[r²SCAN+rVV10] YAgTeSe (P21): number of 4d electrons per silver atom in filled states = 9.9, occupied Ag 4d band center relative to the valence band maximum = -4.21 eV, number of 4d electrons per yttrium atom in filled states = 1.8, number of 5s electrons per tellurium atom in filled states = 1.7, occupied Te 5s band center relative to the valence band maximum = -11.18 eV, number of 5p electrons per tellurium atom in filled states = 4.7
[r2SCAN] Pt8MgCa3 (R3m): number of 5d electrons per platinum atom in filled states = 9.1, DOS-weighted average of E − EF over occupied Pt 5d states = -3.40 eV
[r2SCAN] Ir3Sn2Ge2 (C2/m): number of 5d electrons per iridium atom in filled states = 8.1, DOS-weighted average of E − EF over occupied Ir 5d states = -2.89 eV, number of 5s electrons per tin atom in filled states = 1.4, DOS-weighted average of E − EF over occupied Sn 5s states = -7.56 eV, number of 5p electrons per tin atom in filled states = 2.4, DOS-weighted average of E − EF over occupied Sn 5p states = -3.77 eV
[r²SCAN+rVV10] Cu2Cs2Sb2Se5 (P-1): number of 5p electrons per cesium atom in filled states = 6.0, occupied Cs 5p band center relative to the valence band maximum = -8.91 eV, number of 3d electrons per copper atom in filled states = 9.8, occupied Cu 3d band center relative to the valence band maximum = -2.05 eV, number of 5s electrons per antimony atom in filled states = 1.8, occupied Sb 5s band center relative to the valence band maximum = -9.37 eV
[r2SCAN] Sn2Pd9La (P4/mmm): number of 5s electrons per tin atom in filled states = 1.4, DOS-weighted average of E − EF over occupied Sn 5s states = -7.71 eV, number of 5p electrons per tin atom in filled states = 2.3, DOS-weighted average of E − EF over occupied Sn 5p states = -4.43 eV
[r2SCAN] Sm3Sb5O12 (I-43m): number of 5d electrons per samarium atom in filled states = 1.2, occupied Sm 5d band center relative to the valence band maximum = -3.23 eV, number of 5s electrons per antimony atom in filled states = 1.5, occupied Sb 5s band center relative to the valence band maximum = -5.98 eV, number of 5p electrons per antimony atom in filled states = 1.6, occupied Sb 5p band center relative to the valence band maximum = -3.26 eV
[r²SCAN+rVV10] BaCuBi (P63/mmc): number of 6p electrons per bismuth atom in filled states = 4.6, DOS-weighted average of E − EF over occupied Bi 6p states = -2.58 eV
[r2SCAN] IrGdSi3 (I4mm): number of 3p electrons per silicon atom in filled states = 2.7, DOS-weighted average of E − EF over occupied Si 3p states = -4.42 eV
[r2SCAN] InPbAgF6 (P42nm): number of 4d electrons per silver atom in filled states = 9.9, occupied Ag 4d band center relative to the valence band maximum = -0.67 eV, number of 6s electrons per lead atom in filled states = 1.9, occupied Pb 6s band center relative to the valence band maximum = -5.38 eV, number of 6p electrons per lead atom in filled states = 0.6, occupied Pb 6p band center relative to the valence band maximum = -4.41 eV
[r²SCAN+rVV10] URhRbSe3 (Cmcm): number of 4p electrons per rubidium atom in filled states = 6.0, DOS-weighted average of E − EF over occupied Rb 4p states = -11.49 eV, number of 4d electrons per rhodium atom in filled states = 8.1, DOS-weighted average of E − EF over occupied Rh 4d states = -2.36 eV, number of 6d electrons per uranium atom in filled states = 2.8, number of 5f electrons per uranium atom in filled states = 2.9
[r2SCAN] TmRuB2 (Pnma): number of 5d electrons per thulium atom in filled states = 2.1, DOS-weighted average of E − EF over occupied Tm 5d states = -2.96 eV, number of 4d electrons per ruthenium atom in filled states = 7.1, DOS-weighted average of E − EF over occupied Ru 4d states = -2.90 eV, number of 2p electrons per boron atom in filled states = 2.5, DOS-weighted average of E − EF over occupied B 2p states = -4.04 eV
[r2SCAN] RaAlBO3F2 (P-62c): number of 3p electrons per aluminum atom in filled states = 0.6, occupied Al 3p band center relative to the valence band maximum = -4.09 eV, number of 2p electrons per boron atom in filled states = 1.1, occupied B 2p band center relative to the valence band maximum = -3.72 eV, number of 2p electrons per oxygen atom in filled states = 5.1, occupied O 2p band center relative to the valence band maximum = -2.10 eV
[r2SCAN] La2IrIn (P4/mmm): number of 5s electrons per indium atom in filled states = 1.3, DOS-weighted average of E − EF over occupied In 5s states = -5.16 eV, number of 5p electrons per indium atom in filled states = 2.0, DOS-weighted average of E − EF over occupied In 5p states = -1.46 eV
[r2SCAN] IrCa7N6 (Ibam): number of 5d electrons per iridium atom in filled states = 6.9, occupied Ir 5d band center relative to the valence band maximum = -4.13 eV, number of 2p electrons per nitrogen atom in filled states = 4.6, occupied N 2p band center relative to the valence band maximum = -2.41 eV
[r²SCAN+rVV10] TiAgNaBr6 (P312): number of 4d electrons per silver atom in filled states = 9.9, occupied Ag 4d band center relative to the valence band maximum = -2.16 eV, number of 3d electrons per titanium atom in filled states = 2.5, occupied Ti 3d band center relative to the valence band maximum = -3.22 eV, number of 4p electrons per bromine atom in filled states = 5.4, occupied Br 4p band center relative to the valence band maximum = -2.49 eV
[r2SCAN] Pd8TiSb2 (C2/m): number of 5p electrons per antimony atom in filled states = 3.2, DOS-weighted average of E − EF over occupied Sb 5p states = -4.29 eV
[r²SCAN+rVV10] C7H8IN (P212121): number of 2p electrons per carbon atom in filled states = 2.8, occupied C 2p band center relative to the valence band maximum = -5.11 eV, number of 1s electrons per hydrogen atom in filled states = 0.6, occupied H 1s band center relative to the valence band maximum = -6.09 eV, number of 2p electrons per nitrogen atom in filled states = 4.0, occupied N 2p band center relative to the valence band maximum = -5.64 eV
[r²SCAN+rVV10] AuCu2Cs2Br6 (C2/m): number of 4p electrons per bromine atom in filled states = 5.5, DOS-weighted average of E − EF over occupied Br 4p states = -3.09 eV
[r2SCAN] Al2Ni3La3 (Pnma): number of 3p electrons per aluminum atom in filled states = 2.2, DOS-weighted average of E − EF over occupied Al 3p states = -2.19 eV
[r2SCAN] In2MgF8 (C2/m): number of 5s electrons per indium atom in filled states = 0.4, occupied In 5s band center relative to the valence band maximum = -4.39 eV, number of 5p electrons per indium atom in filled states = 0.5, occupied In 5p band center relative to the valence band maximum = -2.75 eV, number of 2p electrons per fluorine atom in filled states = 5.7, occupied F 2p band center relative to the valence band maximum = -1.60 eV
[r2SCAN] LaBaB12 (Fm-3m): number of 5p electrons per barium atom in filled states = 5.9, DOS-weighted average of E − EF over occupied Ba 5p states = -12.99 eV, number of 5d electrons per lanthanum atom in filled states = 1.6, DOS-weighted average of E − EF over occupied La 5d states = -4.48 eV, number of 4f electrons per lanthanum atom in filled states = 0.2, DOS-weighted average of E − EF over occupied La 4f states = -2.78 eV
[r2SCAN] Rh3Sc2Si (R-3m): number of 3d electrons per scandium atom in filled states = 1.7, DOS-weighted average of E − EF over occupied Sc 3d states = -2.41 eV, number of 4d electrons per rhodium atom in filled states = 8.4, DOS-weighted average of E − EF over occupied Rh 4d states = -2.91 eV, number of 3p electrons per silicon atom in filled states = 2.9, DOS-weighted average of E − EF over occupied Si 3p states = -4.16 eV
[r2SCAN] Na4MoO5 (P-1): number of 4d electrons per molybdenum atom in filled states = 3.4, occupied Mo 4d band center relative to the valence band maximum = -4.16 eV, number of 2p electrons per oxygen atom in filled states = 5.0, occupied O 2p band center relative to the valence band maximum = -2.06 eV
[r²SCAN+rVV10] Tl2ZnGeSe4 (I-42m): number of 6s electrons per thallium atom in filled states = 1.8, occupied Tl 6s band center relative to the valence band maximum = -4.62 eV, number of 6p electrons per thallium atom in filled states = 1.1, number of 3d electrons per zinc atom in filled states = 10, occupied Zn 3d band center relative to the valence band maximum = -6.63 eV, number of 4s electrons per germanium atom in filled states = 1.3
[r²SCAN+rVV10] Cd2ThBa2Sb4 (C2/m): number of 5p electrons per barium atom in filled states = 6.0, occupied Ba 5p band center relative to the valence band maximum = -13.98 eV, number of 6d electrons per thorium atom in filled states = 2.6, number of 5f electrons per thorium atom in filled states = 0.6, occupied Th 5f band center relative to the valence band maximum = -1.19 eV, number of 4d electrons per cadmium atom in filled states = 10
[r²SCAN+U] NiPbSr3O6 (R-3c): number of 2p electrons per oxygen atom in filled states = 5.2, occupied O 2p band center relative to the valence band maximum = -2.05 eV
[r2SCAN] full-Heusler SnFeRh2 (Fm-3m): number of 4d electrons per rhodium atom in filled states = 8.5, DOS-weighted average of E − EF over occupied Rh 4d states = -3.07 eV, number of 3d electrons per iron atom in filled states = 6.5, DOS-weighted average of E − EF over occupied Fe 3d states = -3.88 eV, number of 5s electrons per tin atom in filled states = 1.3, DOS-weighted average of E − EF over occupied Sn 5s states = -9.11 eV
[r²SCAN+U] Mn2O5P (Pnma): number of 3d electrons per manganese atom in filled states = 5.0, occupied Mn 3d band center relative to the valence band maximum = -3.35 eV, number of 3p electrons per phosphorus atom in filled states = 1.0, occupied P 3p band center relative to the valence band maximum = -6.69 eV, number of 2p electrons per oxygen atom in filled states = 5.1, occupied O 2p band center relative to the valence band maximum = -4.35 eV
[r2SCAN] GaFeGe (Fddd): number of 4s electrons per germanium atom in filled states = 1.5, DOS-weighted average of E − EF over occupied Ge 4s states = -8.50 eV, number of 4p electrons per germanium atom in filled states = 2.6, DOS-weighted average of E − EF over occupied Ge 4p states = -4.21 eV
[r2SCAN] Sn4Mg7La3 (C2/m): number of 5d electrons per lanthanum atom in filled states = 2.5, DOS-weighted average of E − EF over occupied La 5d states = -1.93 eV, number of 4f electrons per lanthanum atom in filled states = 0.1, DOS-weighted average of E − EF over occupied La 4f states = -1.45 eV, number of 5s electrons per tin atom in filled states = 1.6, DOS-weighted average of E − EF over occupied Sn 5s states = -7.85 eV
[r2SCAN] SnScF7 (P21/c): number of 2p electrons per fluorine atom in filled states = 5.6, occupied F 2p band center relative to the valence band maximum = -1.57 eV
[r²SCAN+rVV10] C4H8N4O2 (P-1): number of 2p electrons per nitrogen atom in filled states = 4.0, occupied N 2p band center relative to the valence band maximum = -5.37 eV